Compound; Symmetry; Case; Theory; Remark; Result
surface reaction in which Ir(cod)(Cp)* and O* give Ir(cyclo[CCH₂CH₂CHCHCH₂CH₂CH])(Cp)* and OH* on an Ir(111) slab; -; cod: 1,5-cyclooctadiene; harmonic transition-state theory on r2SCAN+rVV10//rev-vdW-DF2; "the same calculation in rev-vdW-DF2 missed its lab check on barriers; an adsorbate's ring lies on the surface, and has nearly left its metal; a lower path, on which other bonds change too, may exist"; log10 of the site-normalized backward rate constant in s⁻¹ at unit coverages, 300 °C -14.7
NiAl (nickel monoaluminide); Pm3̄m; kink in a ledge lying along [11̄1] on the (110) surface plane, unreconstructed vicinal (10 7 2̄) surface, kink spacing 11.6 Å, terrace width 8.5 Å, kink short by 0.5 Al atoms relative to bulk and terraces, mean over Ni atoms with 12 neighbours within 2.98 Å; PBEsol; -; "outward displacement from the bulk position normal to the vicinal surface 0.03 angstrom; mean signed deviation of bond lengths from their bulk values 0.0 %; εd − EF (occupied states only) -2.15 eV"
W₂C (ditungsten carbide); P3̄1m; diffusion of interstitial nitrogen, at the rate-limiting saddle point for three-dimensional migration, N adjacent to 6 W and 1 C, host C shifted off the lattice sites, while at equilibrium N replaces one C and pushes it out; r2SCAN; -; "shortest nitrogen-tungsten distance 2.09 angstrom; shortest nitrogen-carbon distance 2.67 angstrom; distance from N to the nearest occupied ideal W lattice site 2.00 angstrom; separation between the nitrogen atom and the closest vacant carbon lattice site 2.2 angstrom"
amorphous GaZnO_x (Ga/Zn = 5/1); -; O atom (bonded to 2 Ga and 1 Zn at 1.82 to 1.99 Å) (the higher in coupling of 2 such), non-defective cell, melt-quench realization 3; r2SCAN with semicore states; "such values missed their lab check; a learned potential made the glass"; nuclear quadrupole coupling constant C_Q of ¹⁷O 6.30 MHz